(2×1)-reconstructed Si(001) slab with the remaining surface sites capped by H atoms, reaction SnH3* + H* → SnH2* + H2(g) (elimination from an adsorbed fragment; the group's H leaves with the other site's H) at the two atoms of one dimer (Ge-SnH3 and Ge-H), in-plane supercell area of 2.36 nm² by transition-state theory on HSE06-D3(BJ)//r2SCAN+rVV10 (remark: not checked against measurements) → log10 of the rate constant of crossing the barrier in s⁻¹ (400 °C) 1.1, log10 of the rate constant of crossing the barrier in s⁻¹ (600 °C) 4.1, log10 of the rate constant of crossing the barrier in s⁻¹ (800 °C) 5.9, log10 of the rate constant of crossing the barrier in s⁻¹ (1000 °C) 7.2
otherwise hydrogen-covered silicon (001)-(2×1) surface with SB steps in the rebonded configuration, reaction B(CH3)3(g) → B(CH3)2* + CH3* (dissociative adsorption) at two neighbouring rebonded atoms at a step's foot (bare Si and bare Si), A = 4.73 nm² per surface cell by transition-state theory on r2SCAN+rVV10 (remark: this method missed its lab check on barriers) → log10 of the rate constant of crossing the barrier in s⁻¹ (from the adsorbed state, 800 °C) 11.6, log10 of the rate constant of crossing the barrier in s⁻¹ (from the adsorbed state, 1000 °C) 11.8